First-principles data

At the PBEsol level, Hf0.25Zr0.75O2 in the tetragonal P42/nmc structure with Ca replacing 6.25% of the cations, charge-balanced by vacancies on 3.12% of the O sites (stress-free, one quasi-random Zr23Hf7Ca2O62 cell) (remark: not checked against measurements; the tetragonal cell is distorted, and is tetragonal only on average) shows an average high-frequency dielectric constant ε∞ of 5.31. At the HSE06 on r2SCAN geometries level, an extra Ni atom in amorphous MgSiO3 (charge +3, Fermi level at mid-gap, mean over cells' lowest sites) (remark: not checked against measurements; a learned potential made the glass; charge or spin leaves the guest in some cells; the glass settled further in some cells) shows a dissolution energy with respect to a free Ni atom of 0.35 eV. At the LAK on r2SCAN geometries level, a Zn atom (bonded to 4 O; 3.38 Å from the defect) at interstitial H (charge -1; as H on metal; nearest metals Zn at 1.6 Å, In at 1.9 Å, Zn at 2.2 Å, Zn at 3.1 Å and In at 3.2 Å) in amorphous oxide of In and Zn in the atomic ratio 1:5 (remark: such values missed their lab check; a learned potential made the glass; usually not the lowest form at this charge; includes a lasting rearrangement of the glass) shows a ⁶⁷Zn C_Q of 26.9 MHz. At the LAK with a full core hole on r2SCAN geometries level, an O atom (neighbours Ga at 1.86 Å (which has 4 O), In at 2.24 Å (5 O), In at 2.26 Å (7 O), In at 2.32 Å (5 O)) in amorphous In-Ga-Zn oxide (In:Ga:Zn = 3:2:1) (defect-free, quenched sample 6, 1 eV broadening, energy scale calibrated to ZnO's measured peak) (remark: such values missed their lab check; a learned potential made the glass) shows an O K-edge onset energy (σ = 0.25 Mb) of 531.58 eV, a center of mass of the O K-edge XAS spectrum between 528 and 548 eV of 538.55 eV, an O K-edge XAS peak position (1st of 3 peaks) of 533.2 eV, an energy of the 2nd of 3 peaks in the O K-edge XANES of 537.0 eV and an E_peak (O K-edge absorption, peak 3 of 3) of 539.5 eV. According to r2SCAN+rVV10, the reaction Si-O + H2 → Si-H + H-O of one molecule with one Si-O bond in a-La2Si2O7 (at one 1.63 Å bond picked for a low transition state, with the attacked Si bonded to 4 O, and the leaving O to 1 Si and 2 La at angles of 99° and 124° to the bond) (remark: barely checked against measurements; a learned potential made the glass; other bonds change too; probably about 0.2 eV too low, to judge by coupled cluster on molecules; the search is unsure in glasses with a metal; the highest of 2 saddles; includes the molecule's move from another atom, where it may react more easily; a higher saddle may lie on the way) has an ETS − E(lowest state of the molecule beside the bond) of 0.76 eV. At the PBEsol on rescaled r2SCAN geometries level, the V_Au–S complex in intermetallic AuAl2 (space group Fm-3m, cubic) (remark: not checked against measurements; the lowest interstitial has a host atom off its site, which may take a high barrier to reach; in the undisturbed crystal it would dissolve less, bind to vacancies more strongly and perhaps move faster) shows a log10 of the vacancy concentration per host atom required to trap 50% of the S at 100 °C of -42.4, a log10 of the vacancy concentration per host atom required to trap 50% of the S at 400 °C of -23.8 and a log10 of the vacancy concentration per host atom required to trap 50% of the S at 800 °C of -15.2. At the HSE06 on r2SCAN+rVV10 geometries level, wurtzite AlN alloyed with Zn and W at 12.5% and 4.17% of the cation sites, respectively (stress-free, one quasi-random Al40Zn6W2N48 cell, lowest unconstrained path found for polarization reversal in 48 formula units) (remark: not checked against measurements) shows a switching barrier Eb of 80.9 meV per formula unit. According to rev-vdW-DF2, the reaction CHCHCCH(O)CH2CH2CC* + O* → CHCHCCH(O)CH2CHCC* + OH* on Rh(100) (remark: this method missed its lab check) has an E_act vs. separately adsorbed reactants of 1.21 eV. According to HSE06, a Nb_Zr-Ga_Zr pair in monoclinic ZrO2 (in its lowest form at each charge) (remark: the supercell may bias an open shell's anisotropy; not checked against measurements) has a dΔE_f/dε for (001) in-plane biaxial strain (positive in tension), q = -1, εF = 0 at the VBM of 128 meV/% and a dE^f/dε under [100] uniaxial tension, charge state -1, EF = EV of 1 meV/%. At the r2SCAN with HSE06 band edges level, a Pb_Al center in ordered Ga0.25Al0.75P (space group P-43m, cubic) (an ordered alloy) (remark: a further charge may be stable; this method missed its lab check) shows a most positive stable charge state of 1 e and a lowest stable charge state of 0.00 e. According to r2SCAN, vacant O site near the boundary between non-crystalline Y2O3 and non-crystalline SiO2 (0.7 Å into the amorphous Y2O3 from interface 1, total charge 0, reaction: the O vacancy + H2 → 2 H on its cations) (remark: one path at one site in one model; the H2 is bound to the site; not checked against measurements) has an Ea,rev of 1.26 eV. At the optB88-vdW//rev-vdW-DF2 level, ScI3 on the Al/Sc-terminated (111) surface of Al3Sc at an initial C2H5 coverage of 5.2 nm⁻² (1.16 nm² cell) (remark: the same calculation in rev-vdW-DF2 missed its lab check on clean surfaces) shows an adsorption energy (negative values indicate binding) of -1.59 eV.